DFT results

the aqueous cleavage of the Si-O bond of Si(OH)3-OSi(NH2)3 (a cluster model of silicon oxynitride) by HF with H3O⁺, 3 further explicit waters, etchant at 1 mol/L, its parts already together, an alternative to the lowest path found, associative path
functional: ωB97M-V/C-PCM//B3LYP-D4
remark: this method missed its lab check
ΔG‡ at 25 °C (maximum rise in G from the reactants or any prior minimum): 33.2 kJ mol⁻¹

the aqueous cleavage of the Ga-O bond of Ga(OH)2(H2O)-OZn(OH)(H2O)2 (a cluster model of an oxide of In, Ga, Zn or Sn, such as IGZO or ITO) by oxalic acid, 3 further explicit waters, etchant at 1 mol/L, an alternative to the lowest path found, a path on which the metal first binds the new group
functional: r²SCAN-D4/SMD//B3LYP-D4
remark: this method missed its lab check; rough, as a constrained structure stands in for a saddle; the metal has fewer neighbors than in many solids, so may react far more easily than its film; the metal may hold too few waters; ωB97M-V's barriers on metals are below measured ones; forms with a further bridge, which can be much lower, were left out
ΔG‡ at 25 °C (maximum rise in G from the reactants or any prior minimum): 62.0 kJ mol⁻¹

splitting of the silicon model compound SiF3-SiH2OH at the Si-Si bond by the F⁻ anion in water, plus 3 explicit H2O, etchant conc. 1 M, proceeding associatively on a path other than the lowest found
functional: ωB97M-V/C-PCM//B3LYP-D4
remark: this method missed its lab check
ΔG‡ at 25 °C (maximum rise in G from the reactants or any prior minimum): 82.8 kJ mol⁻¹

aqueous Si–N hydrolysis of the Si(OH)3-NHSiH3 cluster model of SiN_x with water as the attacking species, associative reaction in pure water with 6 more waters included explicitly, alternative to the lowest route found
functional: ωB97M-V/C-PCM//B3LYP-D4
remark: this method missed its lab check; ωB97M-V's Si-N barriers are far below those from measured etch rates
ΔG‡ at 25 °C (maximum rise in G from the reactants or any prior minimum): 78.3 kJ mol⁻¹